Within r2SCAN ΔSCF on r2SCAN+rVV10 geometries, a surface Co atom (bonded to 9 Co, and to 2 C of the adsorbate; 0.1 Å above the adsorbate-free surface's top heavy atom; one of 2 alike) beside reacted MgCp2 (split into C5H5Mg (on Co) and C5H5 (on Co)) on clean (0001) surface of cobalt (adsorption density 1.19 nm⁻²) (remark: its lab check passed, but had no case like this; other products may be lower; about the mean of a spin-split line) is found to have a core-level Co 2p3/2 binding-energy shift (relative to the substrate's own line) of -0.13 eV, an initial-state part of the Co 2p3/2 shift (relative to the substrate's own line) of -0.20 eV and a final-state (screening) part of the Co 2p3/2 shift (relative to the substrate's own line) of 0.07 eV.